First-principles data

When CaOs2P2 (I4/mmm, No. 139) is calculated with DFT (r2SCAN), the lightness (L*) is 70, the CIE 1976 a* coordinate is -8, the b* (CIELAB color) is 1 and the CIELAB chroma C* is 9.
We ran DFT (r2SCAN) on HoD3-type thulium trihydride and found that its lightness (L*) is 58, its CIE 1976 a* coordinate is 0.00, its b* (CIELAB color) is -4 and its CIELAB chroma C* is 4.
We ran DFT (r2SCAN) on CaPt3Al6 (P21/m, No. 11) and found that its lightness (L*) is 76, its CIE 1976 a* coordinate is 3, its b* (CIELAB color) is 9 and its CIELAB chroma C* is 9.
When TaNb2W (P4/mmm) is calculated with DFT (r2SCAN), the lightness (L*) is 78, the CIE 1976 a* coordinate is 1, the b* (CIELAB color) is 1 and the CIELAB chroma C* is 1.
We ran DFT (r2SCAN) on Zr3NiIrAuZn3 (P-6, No. 174) and found that its lightness (L*) is 81, its CIE 1976 a* coordinate is -3, its b* (CIELAB color) is 2 and its CIELAB chroma C* is 4.
We ran DFT (r2SCAN) on Cu6Zn2Ga (C2/m, No. 12) and found that its lightness (L*) is 84, its CIE 1976 a* coordinate is 9, its b* (CIELAB color) is 7 and its CIELAB chroma C* is 11.
We ran r2SCAN+rVV10 on CaLaAu2Sb2 (P63/mmc, No. 194) and found that its lightness (L*) is 68, its CIE 1976 a* coordinate is 2, its b* (CIELAB color) is -10 and its CIELAB chroma C* is 10.
We ran DFT (r2SCAN) on Mg5In3 (Cmmm) and found that its lightness (L*) is 94, its CIE 1976 a* coordinate is -1, its b* (CIELAB color) is 0.00 and its CIELAB chroma C* is 1.